Simulation summary

non-crystalline HfO$_2$ carrying 6.7 OH per nm² of surface, O atom (bonded to 2 H, and to Hf of the surface; donating an H bond to O) of intact adsorbed H2O, coverage 0.84 per nm²
functional: r²SCAN+rVV10
remark: one small patch, and a learned potential made the glass
minimum bond distance r$_{min}$(O–H): 0.97 angstrom
distance from O to its farthest bonded H neighbor: 1.00 angstrom
adsorbate–substrate bond distance d(O–Hf): 2.33 angstrom
H-to-acceptor separation in the H bond donated to oxygen: 1.71 angstrom
z − z(top heavy atom of the adsorbate-free surface): -1.0 angstrom

hydroxylated alpha-phase Al$_2$O$_3$ (0001) with 15.3 × 10¹⁴ bridging OH groups per cm², surface O atom (bonded to 2 H and 2 Al; donating an H bond to I, donating 2 H bonds to O; level with the adsorbate-free surface's top heavy atom) beside reacted HI (split into I (with no bond to the surface) and H (on O)), coverage 0.73 per nm²
functional: r²SCAN+rVV10
remark: other products may be lower
minimum bond distance r$_{min}$(O–H): 1.00 angstrom
distance from O to its farthest bonded H neighbor: 1.03 angstrom
minimum bond distance r$_{min}$(O–Al): 1.90 angstrom
distance from O to its farthest bonded Al neighbor: 2.11 angstrom
shortest donated H···O hydrogen-bond length: 1.96 angstrom
H-to-acceptor separation in the H bond donated to iodine: 2.19 angstrom

AlN(0001) surface with 3/4 of the topmost Al atoms terminated by OH and the remaining 1/4 by H$_2$O, surface O atom (bonded to 2 H and Al; donating an H bond to Cl, donating an H bond to O; 0.1 Å below the adsorbate-free surface's top heavy atom) beside reacted HfCl4 (split into Cl3Hf (on O) and Cl (with no bond to the surface)), coverage 1.00 per nm²
functional: r²SCAN+rVV10
remark: the slab has an unscreened polarization field; the surface is metastable, as it has a lower form; other products may be lower
minimum bond distance r$_{min}$(O–H): 1.02 angstrom
distance from O to its farthest bonded H neighbor: 1.05 angstrom
bond length d(O-Al): 1.79 angstrom
H-to-acceptor separation in the H bond donated to oxygen: 1.44 angstrom
H-to-acceptor separation in the H bond donated to chlorine: 1.85 angstrom